Simulation summary

formula & symmetry & functional & remark & result \\
\hline
Ta$_{5}$C$_{4}$N & I4/m, No. 87 & r2SCAN meta-GGA & - & energy given off on taking up solid Cu 0.00 eV per Cu atom; mass that the first step takes up as Cu 0.0 % \\
CsScHf$_{3}$Zr$_{8}$N$_{16}$ & P-3m1, No. 164 & r2SCAN meta-GGA & the crystal is unstable & energy given off on taking up solid Cu 0.08 eV per Cu atom \\
Ta$_{2}$N$_{3}$Cl & Fmmm, No. 69 & r2SCAN meta-GGA & the crystal is unstable & energy given off on taking up solid Cu 0.92 eV per Cu atom \\